DFT results

We ran DD-RSH-CAM on the point defect Fe(In) in indium aluminum phosphide (InAlP2) in P-4m2 (remark: this method missed its lab check) and found that its maximum stable charge state, q_max is 0.00 e and its lowest stable charge state is -1 e.
When Al on Si's site in Si2CN4 in Aea2 is calculated with HSE06 (remark: a further charge may be stable; not checked against measurements), the maximum stable charge state, q_max is 0.00 e.
When the point defect Sr(Ce) in ceria (CeO2) in Fm-3m is calculated with HSE06, the maximum stable charge state, q_max is 2 e and the lowest stable charge state is -2 e.
When the point defect C(i) in gallium aluminum phosphide (Ga3AlP4) in P-43m (ordered alloy) is calculated with DD-RSH-CAM (remark: a lower state may be missing; this method missed its lab check), the maximum stable charge state, q_max is 2 e and the lowest stable charge state is -1 e.
We ran HSE06 on the point defect Re(Ga) in gallium aluminum nitride (GaAl7N8) in Cm (ordered alloy) (remark: a charge may not be stable) and found that its maximum stable charge state, q_max is 4 e and its lowest stable charge state is -2 e.
We ran HSE06 on interstitial Ar in cubic BAs in F-43m (remark: the carriers may be the host's own; a lower state may be missing; this method missed its lab check) and found that its maximum stable charge state, q_max is 1 e and its lowest stable charge state is 0.00 e.
We ran r2SCAN with HSE06 band edges on the point defect Ir(Ga) in α-Ga2O3 and found that its maximum stable charge state, q_max is 3 e and its lowest stable charge state is 0.00 e.
When the point defect Ta(Mg) in magnesium zinc selenide (MgZn7Se8) in F-43m (ordered alloy) is calculated with r2SCAN with HSE06 band edges (remark: a further charge may be stable), the maximum stable charge state, q_max is 3 e and the lowest stable charge state is 0.00 e.
We ran HSE06 on interstitial H in Al4Sb3As in P-43m (an ordered alloy) (remark: a lower state may be missing) and found that its maximum stable charge state, q_max is 1 e and its lowest stable charge state is -1 e.
When the point defect Pt(i) in tetragonal GeO2 is calculated with HSE06 (remark: a further charge may be stable; a lower state may be missing; this method missed its lab check), the maximum stable charge state, q_max is 4 e and the lowest stable charge state is 0.00 e.
When the point defect Bi(B) in Al7BN8 in Cm (ordered alloy) is calculated with r2SCAN with HSE06 band edges (remark: a further charge may be stable), the maximum stable charge state, q_max is 2 e and the lowest stable charge state is -2 e.
We ran r2SCAN+rVV10 with HSE06 band edges on B on Sb's site in GaAlSb2 in P-4m2 (an ordered alloy) (remark: a further charge may be stable) and found that its maximum stable charge state, q_max is 0.00 e and its lowest stable charge state is -2 e.
When the point defect P(Pb) in B1 PbS is calculated with HSE06 (remark: this method missed its lab check), the maximum stable charge state, q_max is 1 e and the lowest stable charge state is 0.00 e.
We ran HSE06 on the point defect Se(P) in indium aluminum phosphide (InAl3P4) in P-43m (ordered alloy) (remark: a further charge may be stable; this method missed its lab check) and found that its maximum stable charge state, q_max is 1 e and its lowest stable charge state is 0.00 e.
When the point defect Zn(i) in C in Fd-3m is calculated with DD-RSH-CAM (remark: a lower state may be missing; a further charge may be stable; this method missed its lab check), the maximum stable charge state, q_max is 2 e and the lowest stable charge state is -2 e.
When the point defect C(Se) in B1 PbSe is calculated with DD-RSH-CAM (remark: a further charge may be stable; this method missed its lab check), the maximum stable charge state, q_max is 0.00 e and the lowest stable charge state is -2 e.
We ran DD-RSH-CAM on Re on Al's site in Ga7AlAs8 in F-43m (an ordered alloy) and found that its maximum stable charge state, q_max is 1 e.
We ran DD-RSH-CAM on the point defect K(i) in 2H-MoSe2 (remark: a lower state may be missing; this method missed its lab check) and found that its maximum stable charge state, q_max is 1 e and its lowest stable charge state is 0.00 e.
When the point defect B(Sb) in stibnite Sb2S3 in Pnma (4c Wyckoff site, 6 S neighbors, mean distance 2.84 Å) is calculated with HSE06 (remark: a further charge may be stable), the maximum stable charge state, q_max is 0.00 e.
When Re on Ta's site in Ta3N5 in Cmcm (on the 8f site with 6 N neighbours at a mean 2.09 Å) is calculated with HSE06, the maximum stable charge state, q_max is 2 e and the lowest stable charge state is -1 e.
When the point defect Ag(Al) in indium aluminum arsenide (In3AlAs4) in P-43m (ordered alloy) is calculated with HSE06, the maximum stable charge state, q_max is 0.00 e and the lowest stable charge state is -2 e.
When Nb on Pb's site in Pb2ZrTiO6 in R3m (on the 3a site with 9 O neighbours at a mean 2.77 Å) is calculated with HSE06 (remark: a lower state may be missing), the maximum stable charge state, q_max is 3 e.